Simulation summary

ZnCaSrTeO6 (space group Cm) by hybrid DFT (HSE06) => theoretical band gap E_g 3.86 eV
YFAt2 (space group Cm) by DFT (LDA) => theoretical band gap E_g 1.89 eV